TM run on Mn2Rh3Bi in P-3m1 finished: net spin moment = 1.63 μB/atom